Simulation summary

Calculations on Ti2Cr2GaC3 [#194] with DFT (r2SCAN) yield a density of 5.74 g/cm³, an energy above competing phases of -35 meV/atom, a cohesive energy of 5.83 eV/atom and a states at Fermi level of 0.32 per eV per atom.
With r2SCAN+rVV10, we obtain for SnOS [#87] a magnetic moment of 0.00 μB/atom.
With DFT (r2SCAN), we obtain for SrInAlO4 [#62] a density of 5.52 g/cm³, an energy above competing phases of 85 meV/atom and a cohesive energy of 5.43 eV/atom.
With r2SCAN+rVV10, we obtain for RuO4 [#15] a formation energy of -0.69 eV/atom. Measurements on it find a formation enthalpy of -240 kJ/mol (monoclinic, 298 K).
Calculations on TiRu3B2 [#36] with DFT (r2SCAN) yield a magnetic moment of 0.00 μB/atom.
Calculations on LaTh2Mn3C6 [#38] with DFT (PBEsol) yield a formation energy of -0.22 eV/atom.
With DFT (PBEsol), we obtain for Co2PdPtGe2 [#38] a shear modulus of 28 GPa and a Young's modulus of 81 GPa.
With DFT (r2SCAN), we obtain for Ag4CdFe2SnO8 [#13] a magnetic moment of 0.00 μB/atom.
With r2SCAN+rVV10, we obtain for La2Sn2O5 [#11] a volume of 17.2 Å³/atom.
With DFT (r2SCAN), we obtain for Cu2RuWO6 [P-1] a computed least direct gap of 0.08 eV.
With r2SCAN+rVV10, we obtain for yellow-phase RbPbI3 a formation energy of -1.13 eV/atom.
Calculations on Ag2HfVO5 [#148] with r2SCAN+U yield a density of 5.88 g/cm³, an energy above competing phases of 70 meV/atom and a states at Fermi level of 0.04 per eV per atom.
Calculations on Cu2ZrRuO6 [#10] with DFT (r2SCAN) yield a magnetic moment of 0.04 μB/atom.
With r2SCAN+U+rVV10, we obtain for CuMnO2 [C2/m] a density of 5.46 g/cm³. When CuMnO2 (C2/m) is measured, the density is 5.49 g/cm³ (crednerite, calculated from cell).
Calculations on TiW6Fe [#166] (double counting: fixed, bands: r2scan, kelvin: 600) with r2SCAN+DMFT at 600 K with a fixed double counting, paramagnetic yield a paramagnet's gap by DMFT of 0.0 eV, a mass enhancement by DMFT of 1.42 and a paramagnet's largest lasting local moment along one axis by DMFT of 0.77 μB.
With diffusion Monte Carlo on cohesion (with LDA's fixed nodes, against r2SCAN), we obtain for Be6SiC4 [#115] a correction by diffusion Monte Carlo to the cohesive energy of -0.26 eV per atom.
With r2SCAN+rVV10, we obtain for SrAs3 [#12] a shear modulus of 27 GPa and a Young's modulus of 68 GPa.
With diffusion Monte Carlo on cohesion (with LDA's fixed nodes, against r2SCAN), we obtain for LiSbN2 [#166] a correction by diffusion Monte Carlo to the cohesive energy of 0.12 eV per atom.
With DFT (r2SCAN), we obtain for Pt3Ga5 [#194] a density of 11.51 g/cm³, an energy above competing phases of 203 meV/atom, a cohesive energy of 4.35 eV/atom and a states at Fermi level of 0.39 per eV per atom.
Calculations on FeIn2Te4 [P-3m1] with r2SCAN+rVV10 yield a volume of 32.6 Å³/atom.
With r2SCAN+rVV10, we obtain for TiMn3RuP4 [#62] a magnetic moment of 0.00 μB/atom.
Calculations on Ti2MoCr [#51] with DFT (r2SCAN) yield a largest atomic moment of 2.96 μB, a magnetisation of 0.00 T and a size of the spin polarisation at Fermi level of 0.00 %.
With DFT (r2SCAN), we obtain for TaCoNiAl [#216] a largest atomic moment of 1.35 μB, a magnetisation of 0.00 T, a size of the spin polarisation at Fermi level of 0.00 % and a lead of parallel spins over the best other order of -48.4 meV per magnetic atom.
With r2SCAN+DMFT at 600 K, paramagnetic, we obtain for Ba4Nb4O11 [P4/mmm] a mass enhancement by DMFT of 1.20, a largest instantaneous local moment along one axis by DMFT of 1.57 μB, a paramagnet's largest lasting local moment along one axis by DMFT of 0.20 μB and a paramagnet's gap by DMFT of 0.0 eV.
With r2SCAN+U, we obtain for Mg2MnGa2V3O2(PO4)4(OH)F [Pm] a largest atomic moment of 3.92 μB, a magnetisation of 0.00 T and a lead of parallel spins over the best other order of -85 meV per magnetic atom.
With DFT (r2SCAN), we obtain for TiCrSi2 [#123] a density of 4.88 g/cm³, an energy above competing phases of 264 meV/atom, a cohesive energy of 4.66 eV/atom and a states at Fermi level of 0.39 per eV per atom.
Calculations on Ir2WO7 [#14] with r2SCAN+rVV10 (remark: the magnetic order is undecided) yield a magnetic moment of 0.00 μB/atom.
Calculations on PdTe4 [#164] with r2SCAN+rVV10 yield a density of 7.54 g/cm³, an energy above competing phases of 44 meV/atom, a cohesive energy of 3.06 eV/atom and a states at Fermi level of 0.54 per eV per atom.
Calculations on In7Si [R-3m] with DFT (r2SCAN) yield a density of 6.52 g/cm³, a cohesive energy of 2.67 eV/atom and a states at Fermi level of 0.34 per eV per atom.
With r2SCAN+U, we obtain for FeF3 [#59] a formation energy of -2.48 eV/atom. When FeF3 (D0_12, R-3c) is measured, the formation enthalpy is -1041.8 kJ/mol (298 K).
With DFT (r2SCAN), we obtain for a (01-11)-oriented surface of BaSn2 [#164] a work function of 3.69 eV.
Calculations on NaCa6Ni3O12 [#5] with r2SCAN+U yield a largest atomic moment of 1.95 μB, a magnetisation of 0.00 T and a lead of parallel spins over the best other order of -2 meV per magnetic atom.